Simulation summary

With r2SCAN meta-GGA, we obtain for TiZrCa$_2$O$_6$ in P4/mmm, No. 123 a lowest optical phonon at the zone centre (negative if imaginary) of -200.4 cm⁻¹.
With DFT (PBE), we obtain for Ga$_2$Cr$_3$V$_3$ in Pmm2, No. 25 (+1.12% shear deformation between [001] and [010]) a density of states within about 0.2 eV of the Fermi level of 1.030 states/eV per atom, an energy relative to the unstrained cell of 0.335 meV/atom and a shear stress of 0.749 GPa.
With rev-vdW-DF2, we obtain for Ge$_2$As$_2$Te$_5$ in P-3m1, No. 164 ((0001) plane strained biaxially by +2.4%, remaining dimensions unchanged) a computed band gap of 0.26 eV.
Calculations on calcium titanate (CaTiO$_3$) in Pm-3m, No. 221 (at the lattice parameters of PbTiO$_3$) with GW (G₀W₀@PBE) yield a computed smallest direct gap of 3.673 eV. In the lab, unstrained CaTiO3 (orthorhombic perovskite, Pnma) shows a smallest direct gap of 3.5 eV (Gamma-Gamma, approximate).